First-principles data

crystal; symmetry; system; theory; magnetization M [Bohr magnetons per atom]
Ca3Mn2N4; C2/m; magnetic moments reversed on every other (010) plane; r2SCAN; 0.00
RbNiF6; R-3m; keeping the RbPdF6 lattice; r2SCAN; 0.12
Ni2SiO4; Fd-3m; +3% biaxial strain in the (001) plane, other dimensions held; r2SCAN+rVV10; 0.57
K4NiO4; C2/m; FM spin arrangement; MS0; 0.22